DFT results

RaGa$_{2}$Br$_{6}$ in No. 146; rVV10; E$_{f}$ -1.45 eV atom⁻¹
Y$_{2}$ZrO$_{5}$ in No. 63; LC-ωPBE; calculated band gap E$_{g}$ 8.85 eV
ZnSiO$_{3}$ in No. 38, at the lattice parameters of ZnGeO$_{3}$; DD-r2SCANH; calculated minimum direct band gap 6.753 eV
HfRuAl$_{2}$ in No. 216; QSGW; calculated minimum direct band gap 0.254 eV
Mg$_{4}$LaY in No. 216; PBEsol; volume per atom 26.3 Å3/atom
RbZnGaBr$_{6}$ in No. 149; r2SCAN; electron effective mass m* 0.70 mₑ
Sn$_{2}$Zn$_{2}$Se$_{3}$Te in No. 5; vdW-DF (remark: doubtful: it relaxed to a cell whose proportions differ from the given one's by over 8%); direction-averaged hole mass m$_{h}$ (harmonic mean) 0.497 mₑ
Ta$_{5}$V in No. 65; rev-vdW-DF2; electronic DOS in a window of about ±0.2 eV centered on the Fermi energy 1.467 states/eV per atom
GeSi7 in Cm; PET-OMat-S (machine-learned potential); minimum optical phonon frequency ω$_{min}$ at the Γ point (imaginary modes negative) 96.59 cm-1
YIn4GaN6 in C2/m; PET-OMAD-S (machine-learned potential); minimum optical phonon frequency ω$_{min}$ at the Γ point (imaginary modes negative) -46.41 cm-1
TlTeS in No. 1, (001) in-plane biaxial strain of +1.5%; r2SCAN (remark: doubtful); static k value 22.9
Ca$_{4}$Si$_{2}$Se$_{7}$S in No. 6, ε$_{biax}$ = +1.6% in the (100) plane, all other strains zero; r2SCAN+D4; average ε$_{∞}$ 5.238; long-wavelength index of refraction (isotropic average) 2.289
Hf$_{2}$TiTaN in No. 123; r2SCAN; electronic DOS in a window of about ±0.2 eV centered on the Fermi energy 0.565 states/eV per atom; G$_{Hill}$ 101.4 GPa; Young's modulus E in the Hill approximation 255.8 GPa; elastic stiffness coefficient c$_{11}$ 298.0 GPa; elastic stiffness coefficient c$_{12}$ 107.7 GPa; elastic stiffness coefficient c$_{13}$ 132.6 GPa
SrAs$_{2}$O$_{6}$ in No. 162, at the lattice parameters of HgAs$_{2}$O$_{6}$; PBEsol; average distance from each atom to its closest neighbor 1.904 Å; average Sr-site bond length (6 nearest neighbors) 2.403 Å
Ti$_{3}$Ta$_{2}$NbC$_{6}$ in No. 164; PBEsol; volume per atom 10.5 Å3/atom
B3P2Sb in P3m1, +0.5% biaxial strain in the (0001) plane; r2SCAN; minimum optical phonon frequency ω$_{min}$ at the Γ point (imaginary modes negative) 129.5 cm-1; average lattice thermal conductivity at 300 K 132.0 W/mK; κ$_{ph}$(300 K) perpendicular to the c axis 160.8 W/mK; c-axis phonon thermal conductivity κ$_{ph}$ at T = 300 K 74.59 W/mK; orientation-averaged phonon thermal conductivity at 300 K for isotopically pure material 151.6 W/mK
Ce$_{2}$Co$_{2}$Si$_{3}$Ge$_{3}$ in No. 5; r2SCAN+rVV10; E$_{f}$ -0.60 eV atom⁻¹
chalcopyrite CuAlTe$_{2}$; PBEsol; E$_{f}$ -0.29 eV atom⁻¹
CdZn$_{3}$S$_{3}$Se in No. 160, +4.5% shear deformation between [0001] and [11-20]; SCAN; calculated minimum direct band gap 1.651 eV
CsMgN$_{3}$O$_{6}$ in No. 146; PBEsol (remark: doubtful); direction-averaged hole mass m$_{h}$ (harmonic mean) 4.054 mₑ
CrB-type VB; HISS; calculated band gap E$_{g}$ 0.00 eV [expt.: band gap = 0 eV (metallic, no gap)]
Cs$_{4}$H$_{4}$SeS$_{3}$ in No. 8; r2SCAN+D3(BJ)-ATM (remark: doubtful: it includes the strain energy of another functional's geometry); E$_{f}$ -0.94 eV atom⁻¹
Sr$_{2}$MnZnO$_{2}$S$_{2}$ in No. 8; r2SCAN (remark: doubtful); direction-averaged hole mass m$_{h}$ (harmonic mean) 6.956 mₑ
NaGaGeO$_{4}$ in No. 82; SCAN+rVV10; calculated minimum direct band gap 3.972 eV
Al$_{4}$P$_{3}$N in No. 221; LDA; electronic DOS in a window of about ±0.4 eV centered on the Fermi energy 0.258 states/eV per atom; G$_{Hill}$ 77.14 GPa; Young's modulus E in the Hill approximation 192.0 GPa; highest phonon frequency at q = 0 for the cell used in the calculation 413.0 cm-1; Poisson's ratio (Hill) 0.245; speed of sound (longitudinal, polycrystalline) 8.450 km/s
InGaZnO$_{4}$ in No. 160, (10-10) in-plane biaxial strain of +1%; PBEsol on HSE06 bands + SOC; orientation-averaged electron mobility at 300 K 330.7 cm2/V·s; average in-plane electron mobility at 300 K (strain plane) 323.6 cm2/V·s; cross-plane electron mobility (normal to the strained plane, 300 K) 344.9 cm2/V·s [expt.: InGaZnO4 (amorphous): electron mobility = 10 cm²/(V s) (298 K, film deposited at room temperature)]
Cd$_{3}$Be$_{2}$S$_{4}$Se in No. 160; HSE06; minimum optical phonon frequency ω$_{min}$ at the Γ point (imaginary modes negative) 26.33 cm-1
Nb4Rh4Sn3Sb in P-43m, -1% biaxial strain in the (111) plane; r2SCAN; calculated band gap E$_{g}$ 0.00 eV
ordered InSb$_{0.75}$P$_{0.25}$ in No. 8, under uniaxial strain of +2% in the [001] direction, other dimensions fixed; HISS; calculated band gap E$_{g}$ 0.26 eV
NaZrS$_{2}$ in No. 166; PET-MAD-S 1.6 (machine-learned potential); volume per atom 19.8 Å3/atom
MgHfF$_{6}$ in No. 225; TM; E$_{f}$ -3.78 eV atom⁻¹
LiSiNO in No. 59; G0W0+BSE; E$_{B}$ of the lowest-lying direct exciton 0.660 eV; n(589 nm) with excitonic effects 1.966